formula & symmetry & case & functional & avg. transverse strain εT [%] \\
\hline
MgBe5S2Te4 & P3m1 & +1.5% uniaxial deformation along [0001] & DFT-HSE06 & -0.285 \\